DFT results

In₂STe₃Zn (space group P1) / r2SCAN+rVV10 / zinc electric field gradient (V_zz) -1.69 ×10²¹ V/m² / η of the EFG at Zn 0.25 / absolute value of eQV_zz/h at the zinc nucleus 4.97 MHz / highest-frequency Zn NQR line 1.47 MHz / sulfur electric field gradient (V_zz) -9.24 ×10²¹ V/m² / η of the EFG at S 0.33